Computed values

GW (G0W0@r²SCAN) predicts that GaAlN2 (P-4m2) (+0.8% biaxial strain in the (001) plane) (remark: doubtful: the differences between the cells may be largely numerical noise or rounding) has a theoretical minimum direct energy gap of 4.305 eV.